Simulation summary

crystal & case & method & remark & result \\
\hline
GaMe3 adsorbed on Mo(110), with half a layer of O in threefold hollows (2×1) & associative (non-dissociative) adsorption at 0.89 nm⁻² & rev-vdW-DF2 & not checked against measurements; at best metastable, as a reacted form is lower in r2SCAN+rVV10 & adsorbate binding energy E$_{b}$ (more negative = stronger binding) -0.67 eV \\
CpH on Rh(111) & - & RPBE//rev-vdW-DF2 & the same calculation in rev-vdW-DF2 missed its lab check & adsorption energy ΔE$_{ads}$ (exothermic negative) -0.80 eV; ΔE$_{f}$ [CH$_{4}$(g)/H$_{2}$(g) reference] 5.70 eV \\
amorphous SiO$_{2}$ with 2.1 OSiMe3 and 2.1 OH per nm², with adsorbed SiCl$_{4}$ & associative (non-dissociative) adsorption at 0.69 nm⁻² & RPA@PBEsol//r2SCAN+rVV10 & not checked against measurements; one small patch, and a learned potential made the glass & adsorbate binding energy E$_{b}$ (more negative = stronger binding) -0.33 eV \\
CF3COOH adsorbed on hydroxylated monoclinic HfO2(-111), with 2.3 terminal OH and 2.3 bridging OH per nm² & coverage 0.76 per nm², intact & RPBE-D3//r2SCAN+rVV10 & not checked against measurements; at best metastable, as a reacted form is lower in r2SCAN+rVV10; a bond of the surface opens & adsorbate binding energy E$_{b}$ (more negative = stronger binding) -1.01 eV \\
CH$_{3}$CHO adsorbed on CoSi$_{2}$(110) exposing both Co and Si atoms & - & optB88-vdW//rev-vdW-DF2 & the same calculation in rev-vdW-DF2 missed its lab check & adsorption energy ΔE$_{ads}$ (exothermic negative) -1.84 eV; formation energy E$_{f}$ with respect to gaseous CH$_{4}$, H$_{2}$O and H$_{2}$ 0.65 eV \\
ZrCp(NMe2)3 adsorbed on hydroxylated anatase TiO2(001), with 4.7 terminal OH per nm² & associative (non-dissociative) adsorption at 0.78 nm⁻² & r2SCAN+rVV10 & not checked against measurements; the real surface's reconstruction is left out; at best metastable, as a reacted form is lower in r2SCAN+rVV10 & adsorbate binding energy E$_{b}$ (more negative = stronger binding) -1.16 eV \\
adsorbed NH$_{3}$ on the clean p(2×2)-reconstructed Si$_{0.5}$Ge$_{0.5}$(100) surface with buckled dimers & associative (non-dissociative) adsorption at 0.82 nm⁻² & RPA@PBEsol//r2SCAN+rVV10 & this method missed its lab check; one random arrangement of the alloy & adsorbate binding energy E$_{b}$ (more negative = stronger binding) -1.44 eV \\
N2O adsorbed on Ru(0001), with a full layer of H in fcc hollows & coverage 0.99 per nm², intact & r2SCAN+rVV10 & not checked against measurements & adsorbate binding energy E$_{b}$ (more negative = stronger binding) -0.21 eV \\
HfI$_{4}$ on a β-Si$_{3}$N$_{4}$(0001) substrate with NH$_{2}$ and NH areal densities of 6.0 and 6.0 nm⁻², respectively & associative (non-dissociative) adsorption at 0.67 nm⁻² & ωB97M-V//r2SCAN+rVV10 & not checked against measurements & adsorbate binding energy E$_{b}$ (more negative = stronger binding) -1.36 eV \\
SiCl4 adsorbed on TiN(111), with a full layer of O in the places of the next N, and H on one O in three & coverage 1.08 per nm², intact & rev-vdW-DF2 & not checked against measurements; an idealized termination & adsorbate binding energy E$_{b}$ (more negative = stronger binding) -0.46 eV \\
Cr(CO)$_{6}$ adsorbed on the clean, buckled-dimer Ge(100)-p(2×2) surface & associative (non-dissociative) adsorption at 0.78 nm⁻² & RPBE-D3//r2SCAN+rVV10 & the same calculation in r2SCAN+rVV10 missed its lab check & adsorbate binding energy E$_{b}$ (more negative = stronger binding) -0.43 eV \\
HCl adsorbed on Si(100)-(2×1), with one H on each dimer atom & coverage 0.85 per nm², intact & CCSD(T)-corrected RPA+rSE//r2SCAN+rVV10 & not checked against measurements & adsorbate binding energy E$_{b}$ (more negative = stronger binding) -0.17 eV \\
GeCl$_{4}$ on clean α-Al$_{2}$O$_{3}$(0001) & associative (non-dissociative) adsorption at 0.73 nm⁻² & RPBE-D3//r2SCAN+rVV10 & not checked against measurements; at best metastable, as a reacted form is lower in r2SCAN+rVV10 & adsorbate binding energy E$_{b}$ (more negative = stronger binding) -0.62 eV \\
H$_{2}$O$_{2}$/OH:4H-SiC(0001), with each top-layer Si bonded to a single OH & associative (non-dissociative) adsorption at 1.02 nm⁻² & HSE06-D3//r2SCAN+rVV10 & not checked against measurements; an idealized termination & adsorbate binding energy E$_{b}$ (more negative = stronger binding) -0.50 eV \\
CO(ads) on freestanding ML-MoS$_{2}$ & associative (non-dissociative) adsorption at 0.72 nm⁻² & r2SCAN+rVV10 & not checked against measurements & adsorbate binding energy E$_{b}$ (more negative = stronger binding) -0.10 eV \\
hydroxylated monoclinic ZrO$_{2}$(-111) (4.5 bridging OH per nm²) with adsorbed XeF$_{2}$ & associative (non-dissociative) adsorption at 0.75 nm⁻² & r2SCAN+rVV10 & not checked against measurements; at best metastable, as a reacted form is lower in r2SCAN+rVV10 & adsorbate binding energy E$_{b}$ (more negative = stronger binding) -0.80 eV \\
atomic O adsorbed on the clean InP(110) surface & at an adsorbate coverage of 0.68 per square nanometre & HSE06-D3//r2SCAN+rVV10 & the same calculation in r2SCAN+rVV10 missed its lab check & adsorbate binding energy E$_{b}$ (more negative = stronger binding) -4.32 eV; energy of adsorption from half an isolated O$_{2}$ molecule -1.61 eV \\
SiI3N(C(CH3)(NCH3))(CH3) adsorbed on Si-terminated IrSi(011) (axes b < a < c) & - & RPBE//rev-vdW-DF2 & the same calculation in rev-vdW-DF2 missed its lab check; a lower, chelated state may have been missed & adsorption energy ΔE$_{ads}$ (exothermic negative) 0.37 eV; formation energy referenced to gas-phase CH$_{4}$, NH$_{3}$, SiH$_{4}$, HI and H$_{2}$ 3.68 eV \\
Si2Cl6 adsorbed on Si-terminated tetragonal MoSi2(112) precovered with 9.7 O per nm² & 1.24 nm² cell & rev-vdW-DF2 & this method missed its lab check on clean surfaces; the surface itself rearranges; the layer rearranges into a lower form than its reference; the search may have missed a lower arrangement of the layer; may include a further rebuilding of the surface & adsorption energy ΔE$_{ads}$ (exothermic negative) -0.67 eV; change in adsorbate binding energy from the clean surface (positive = weakened, negative = strengthened) -0.09 eV \\
CoCp2 adsorbed on bare Pt(111) & associative (non-dissociative) adsorption at 0.94 nm⁻² & vdW-DF2 & the same calculation in r2SCAN+rVV10 missed its lab check; at best metastable, as a reacted form is lower in r2SCAN+rVV10 & adsorbate binding energy E$_{b}$ (more negative = stronger binding) -1.55 eV \\
chd adsorbed on Si-terminated Mo5Si3(110) & chd: 1,3-cyclohexadiene & RPBE//rev-vdW-DF2 & the same calculation in rev-vdW-DF2 missed its lab check & adsorption energy ΔE$_{ads}$ (exothermic negative) -0.49 eV; ΔE$_{f}$ [CH$_{4}$(g)/H$_{2}$(g) reference] 6.78 eV \\
NiCp2 adsorbed on Ni/Si-terminated NiSi(111) precovered with 2.6 H per nm² & slab cell with a surface area of 1.54 nm² & rev-vdW-DF2 & this method missed its lab check on clean surfaces & adsorption energy ΔE$_{ads}$ (exothermic negative) -1.55 eV; change in adsorbate binding energy from the clean surface (positive = weakened, negative = strengthened) 0.36 eV \\
WF6 adsorbed on bare cubic TaN(100), distorted & coverage 0.65 per nm², intact & r2SCAN+rVV10 & this method missed its lab check; a lower magnetic state wasn't used; the thin slab distorts; the surface is metastable, as it has a lower form; a bond of the surface opens & adsorbate binding energy E$_{b}$ (more negative = stronger binding) -4.54 eV \\
adsorbed HfI$_{4}$ on bare Cu(111) & associative (non-dissociative) adsorption at 1.14 nm⁻² & r2SCAN+rVV10 & this method missed its lab check & adsorbate binding energy E$_{b}$ (more negative = stronger binding) -2.82 eV \\